Crystal, Space group, System, Method, Remark, Result
tetragonal BaTiO3, P4mm, La on Ba's site, DD-RSH-CAM, the perfect host is probably unstable at 0 K; less sure for a partly filled d or f shell; this method missed its lab check, E(+/0) - E_VBM 3.66 eV; E_CBM - E(+/0) 0.70 eV
interstitial O₂ in an amorphous In–Ga–Zn oxide with atomic ratio In:Ga:Zn = 1:4:1, -, "site: beside a void, form at q = 0: triplet O₂, metal bonds: none on either O, EC − EF = 0 eV, reference: O₂(g)", HSE06, "a learned potential made the glass; not checked against measurements, and a related check on crystals missed; without dispersion; one site in one model", formation energy in charge state 0 1.38 eV; formation energy in charge state -1 0.66 eV; formation energy in charge state -2 -0.05 eV
"MeSO3H adsorbed on W(110), with half a layer of O in threefold hollows (2×1)", -, "coverage 0.88 × 10¹⁴ cm⁻², molecular state", r2SCAN+rVV10, "at best metastable, as a reacted form is lower in r2SCAN+rVV10", "Bader charge on the adsorbate (net, positive for electron loss) 0.01 e; Δφ upon adsorption -0.32 eV"
bare (10-10) facet of hexagonal wurtzite ZnO, -, "surface Zn atom (bonded to 3 O, and to N of the adsorbate; 0.1 Å above the adsorbate-free surface's top heavy atom) beside the adsorbed product of the step SiMe3(NMe2) → SiMe3* + NMe2*, surface coverage 0.75 nm⁻²", HSE06 ΔSCF on r2SCAN+rVV10 geometries, "its lab check passed, but had no case like this; the product may have lower forms", Zn 2p3/2 binding energy shift relative to the substrate peak -0.10 eV
free-standing (01-11) film of 6 cation layers cut from hexagonal (P-3m1) La2O3, -, "orientation given in the axes of a 3.9 × 3.9 × 6.1 Å cell, both faces clean", one-shot HSE06 on r2SCAN+rVV10 orbitals and geometries, not checked against measurements; the k-mesh can miss a band edge, bulk-referenced electron affinity (average of the two surfaces) 0.48 eV
the gas-phase reaction Si(NMe2)2(OiPr)2 → Si(NMe2)2(OiPr) + OiPr, -, -, a collision-limit estimate on CCSD(T)//PBE0-D3(BJ), not checked against measurements, log10 of an upper bound on the high-pressure rate constant in s⁻¹ at 200 °C -37.2; log10 of an upper bound on the high-pressure rate constant in s⁻¹ at 300 °C -27.0; log10 of an upper bound on the high-pressure rate constant in s⁻¹ at 400 °C -19.9
amorphous In₃GaZn₂O₈ with an amorphous Al₂O₃ overlayer, -, "O vacancy with added N (charge -1; 5.3 Å into the amorphous Al2O3 from the interface; nearest its centre are N at 0.0 Å, Al at 1.8 Å and Al at 1.9 Å) in a stack", PBEsol on HSE06 geometries, atoms' shifts narrowly missed their lab check; one small model of the interface, "change in initial-state Al 2p binding energy caused by the defect at one atom 1.8 Å from its centre -1.00 eV; initial-state ΔBE(Al 2p) due to the defect (single atom, lower ΔBE of 2 site types 1.9 Å from defect center) -0.97 eV; defect-induced ΔEB(Al 2p) (initial state, one atom 1.9 Å from the defect center, higher of 2 distinct values there) -0.76 eV; change in initial-state Al 2p binding energy caused by the defect at one atom 2.0 Å from its centre -0.77 eV; change in initial-state O 1s binding energy caused by the defect at one atom 2.5 Å from its centre -0.70 eV; change in initial-state O 1s binding energy caused by the defect at one atom 2.6 Å from its centre -0.65 eV"
monoclinic Ga₂O₃, -, "point defect Br_O, lowest-energy configuration for each charge state", HSE06, not checked against measurements, "lowest of the three principal elastic dipole components, charge +1, Fermi level pinned to the VBM (positive = lattice dilation) 12.5 eV; P2 (principal elastic dipole components ordered P1 ≤ P2 ≤ P3, positive = expansive), q = +1, EF = E_VBM 14.2 eV; largest eigenvalue of the defect force-dipole tensor at charge +1, with the Fermi level at the valence band edge (positive when the defect expands the lattice) 20.0 eV"
gas-phase reaction Sc(iPr)3 → Sc(iPr)2 + iPr, -, -, a collision-limit estimate on PBE0-D3(BJ), not checked against measurements, log10 of an upper bound on the high-pressure rate constant in s⁻¹ at 200 °C -7.9; log10 of an upper bound on the high-pressure rate constant in s⁻¹ at 300 °C -3.0; log10 of an upper bound on the high-pressure rate constant in s⁻¹ at 400 °C 0.4
an antiparallel bilayer of CdBr2 on InSe in AbbA AcB stacking, -, "sites lettered from the bottom, anions in capitals, strained to a common lattice", optB86b-vdW, not checked against measurements, electrostatic potential difference (vacuum above minus vacuum below) 26.1 mV
h-BN, "P6₃/mmc, No. 194", "V_B–Hᵢ complex, measured host lattice constants, roughly C2v-symmetric defect with q = -1 and spin quantum number 1/2", r2SCAN on HSE06 geometries, -, net unpaired spin on all boron atoms combined 0.01 electrons; net unpaired spin on all hydrogen atoms combined 0.02 electrons; net unpaired spin on all nitrogen atoms combined 0.96 electrons
gaseous Rh(allyl)2⁻, -, anion of: bis(allyl)rhodium, ωB97M-V//ωB97X-D3(BJ), -, ground-state multiplicity 1
near-interface oxygen vacancy in a-ZrO₂/a-Al₂O₃, -, "mixed Al/Zr coordination (2 Al, 1 Zr), 0.5 Å inside a-Al₂O₃ from interface 2", HISS, one site in one model; the same calculation in HSE06 missed its lab check, thermodynamic transition level ε(+1/0) relative to the valence band maximum of amorphous ZrO₂ 3.69 eV
gas-phase dissociation Hhfac⁺ → CF3C(OH)CHCO + CF3⁺, -, parent molecule: hexafluoroacetylacetone (enol), ωB97M-V//ωB97X-D3(BJ), not checked against measurements, ΔE_diss(0 K) 2.54 eV
decomposition of adsorbed C5H5 to adsorbed cyclo[CCHCHCHCH] and adsorbed H over Al/Ni-terminated NiAl(110), -, -, harmonic transition-state theory on r2SCAN+rVV10//rev-vdW-DF2, "the same calculation in rev-vdW-DF2 missed its lab check on barriers; the barrier may be too low, as DFT didn't follow the whole path", "200 °C forward rate constant, log10(k/s⁻¹) 3.6; 300 °C forward rate constant, log10(k/s⁻¹) 5.5; 400 °C forward rate constant, log10(k/s⁻¹) 6.9; log10 of the reverse rate constant in s⁻¹ at 300 °C, per site at unit coverages 7.0"
Si-Si bond-breaking attack of HF₂⁻(aq) on the SiH₂(OH)-Si(OH)₃ cluster model of silicon, -, "3 additional explicit water molecules, 1 M etchant, associative mechanism", r2SCAN-D4/SMD//B3LYP-D4, this method missed its lab check, "Gibbs free energy of the reactant complex relative to the separated reactants at 25 °C -9.2 kJ/mol; Gibbs free energy difference ΔG at 25 °C of transition state 1 (Si-F formation accompanied by H transfer) with respect to the sum of the isolated reactants 46.4 kJ/mol; relative free energy ΔG of the adduct IM1 at 25 °C (separated reactants taken as zero) -5.3 kJ/mol; Gibbs free energy of TS2 (Si–F bond formation) relative to the separated reactants at 25 °C 70.4 kJ/mol; relative free energy at 25 °C of the adduct formed as the second intermediate, with the sum of the isolated reactants set to zero 43.0 kJ/mol; Gibbs energy of the third transition state relative to the separated reactants (Si-Si breaks, 25 °C) 87.2 kJ/mol"
tetragonal (P42/nmc) ZrO2 with Y on 6.25% of the cation sites and compensating vacancies on 1.56% of the O sites, -, "clamped to the polar phase's (001) plane at 0% biaxial strain, in its own lowest orientation, one quasi-random Zr30Y2O63 cell", r2SCAN+rVV10, -, mean net Bader charge of Y 2.26 e; mean net Bader charge of Zr 2.69 e; mean net Bader charge of O -1.35 e
interstitial O in non-crystalline In-Ga oxide of metal ratio In:Ga = 1:5, -, "site whose q = 0 relaxed structure is a peroxide, cation distances 1.95 Å (Ga) and 1.98 Å (Ga) for one O, 1.92 Å (Ga) and 2.58 Å (In) for the other", HSE06 (relaxed in HSE06), "a learned potential made the glass; not checked against measurements, and a related check on crystals missed; one site in one model", E_CBM - E(0/-) 1.40 eV; E_CBM - E(-/2-) 1.79 eV; E(0/2-) - E_VBM 1.57 eV; E(0/-) - E_VBM 1.76 eV; E(-/2-) - E_VBM 1.38 eV
HfO2, -, "recoiling Hf atom, monoclinic baddeleyite structure, axes a < b < c, β = 99°, bonded to 7 O, 192-atom cell at 0 K, kicked about 3° off [100], 33° from pointing at a bonded neighbour, on a line that passes 1.1 Å from the O atom 1.7 Å ahead", r2SCAN molecular dynamics, "this method missed its lab check in oxides; may be off, as a trajectory didn't conserve energy well; the damage lies in a narrow window, as a stronger kick left none; from the kinematics of one head-on collision with a free atom", "threshold Xe ion energy for any lasting displacement damage 14.0 eV; knock-on threshold Eth (incident electron energy, any stable defect) 672 keV"
non-crystalline SiO₂ with 1 mol of OH per 6 mol of Si (simulation cell Si₃₆O₇₅H₆), -, "one NH3 molecule, most stable site in a single supercell, center 2.26 Å from the nearest unperturbed host atom, shortest guest–host distance d(N–H) = 1.55 Å", rev-vdW-DF2 on r2SCAN+rVV10 geometries, not checked against measurements; the glass is a bond-switching model, incorporation energy relative to the isolated gas species (negative if bound) -0.91 eV
pristine Ru(0001), -, "reaction HfI4 → HfI3* + I*, 1.01 nm² supercell", RPBE//r2SCAN+rVV10, r2SCAN+rVV10 missed its lab check on barriers; other bonds change too, "ETS − EIS, with the adsorbed state as initial state (IS) -0.01 eV; saddle-point energy relative to the isolated reactants -2.23 eV"
cyclo[C(CH₂CH₃)(SiI)CHCHCHCH]* on Ru/Si-terminated CsCl-type RuSi(110), -, -, optB88-vdW//rev-vdW-DF2, the same calculation in rev-vdW-DF2 missed its lab check, "formation energy with CH₄(g), SiH₄(g), HI(g) and H₂(g) as reference species 4.53 eV"
gaseous SnMe3Ph, -, name: trimethyl(phenyl)tin, B2GP-PLYP-D3(BJ)//ωB97X-D3(BJ), not checked against measurements; the ion is at best metastable, electron affinity (adiabatic) -0.59 eV; anion vertical detachment energy 0.67 eV
gas-phase dissociative electron attachment e⁻ + SiCl3(NMe2) → SiCl3 + NMe2⁻, -, -, r2SCAN-D4//ωB97X-D3(BJ), not checked against measurements, thermochemical threshold at 0 K 3.37 eV
Si vacancy near the interface of SiO2 on the polar faces of 4H-SiC (model 4), -, "interface 2: SiO₂ on C-face 4H-SiC(000-1), depth in SiC: 3.8 Å, nearest neighbors of site: 4 C", HISS, one site in one model; the defect moves or rebonds away from this site; the same calculation in HSE06 missed its lab check, +2/+1 trap level above the valence band edge of 4H-SiC 1.45 eV; +1/0 trap level above the valence band edge of 4H-SiC 2.23 eV; 0/-1 trap level above the valence band edge of 4H-SiC 2.03 eV
gaseous RuH2, -, name: ruthenium dihydride, ωB97M-V//ωB97X-D3(BJ), -, contribution of ruthenium 5s atomic orbitals to the molecular orbital holding the excess electron in the relaxed anion 50 %; contribution of ruthenium 4d atomic orbitals to the molecular orbital holding the excess electron in the relaxed anion 46 %; contribution of hydrogen 1s atomic orbitals to the molecular orbital holding the excess electron in the relaxed anion 4 %; √⟨r²⟩ of the excess-electron orbital at the anion's equilibrium structure 1.8 Å
PdSi (amorphous), -, generated by melt quenching, PBEsol, a learned potential made the glass, typical Pd–Pd NN distance 2.78 Å; typical Pd–Si distance (closest Si to each Pd) 2.40 Å; typical Si–Si NN distance 2.50 Å
beta-ZrF₄ (-111), -, "ligand transfer F* + Hacac → acac* + HF, which hands acac to a top Zr atom (originally bonded to 6 F), 1.80 nm² surface cell", r2SCAN+rVV10, -, "r(O-Zr) at the TS, bond formed 2.13 Å; r(H-F) at the TS, bond formed 1.12 Å; H-O separation at the saddle point (bond broken in the reaction) 1.24 Å; F-Zr separation at the saddle point (bond broken in the reaction) 2.16 Å; lower bound for the TS imaginary mode (magnitude) 396 cm-1"
non-crystalline Ga-Zn oxide of metal composition Ga:Zn = 1:2, -, "Ga atom (bonded to 4 O at 1.83 to 1.85 Å), quenched sample no. 1, free of defects", HSE06 on r2SCAN geometries, such values missed their lab check; a learned potential made the glass, ⁷¹Ga quadrupole coupling constant (C_Q) -8.5 MHz
diamond-cubic Ge, "Fd-3m, No. 227", "point defect Cu_Ge, total spin moment of 1 μB in the 0 charge state and 2 μB in the -1 charge state", HSE06, "the spin is unsure; such barriers missed their lab check, and real ones can be far lower", "Marcus barrier for electron capture in charge state 0 2.11 eV; Eb (Marcus), hole capture, q = -1 0.07 eV"
gaseous CoCl2(NH2Me), -, -, ωB97M-V//PBE0-D3(BJ), -, spin multiplicity of the ground state 4
the gas-phase reaction InH2(CF3) → InH + CHF3, -, -, CCSD(T)//PBE0-D3(BJ), not checked against measurements, reaction enthalpy at 298 K -46.6 kJ/mol